Within r2SCAN meta-GGA, Ni7O8 in Fm-3m is found to have a shear modulus G of 95 GPa and an E of 244 GPa.
A (11-20)-oriented surface of AlGa4Ni8Mn2Si in R-3m was studied in r2SCAN meta-GGA, where its surface energy equals 1.48 J/m².
Within r2SCAN meta-GGA, MnLa in Pm-3m is found to have a highest magnetic moment on any atom of 4.33 Bohr magnetons, a magnetization of 0.82 T, a Fermi-level spin polarization magnitude of 16 % and a magnetic energy difference ΔE = E_other − E_FM (lowest-energy other order) of 21 meV per magnetic atom.
Sb2O7Se2 in Imm2 was studied in HSE06+D3, where its heat of formation equals -0.92 eV atom⁻¹.